| Crystal | System | Theory | Remark | Transition level (-1/+1) below Ec [eV] |
|---|---|---|---|---|
| F on O's site in amorphous InGaZnO4 (cooled at 3 K/ps) | at an O site originally bonded to Ga at 1.87 Å, Zn at 2.06 Å, In at 2.12 Å | DD-PBE0 | a learned potential made the glass; not checked against measurements; one site in one model; includes a lasting rearrangement of the glass | -0.40 |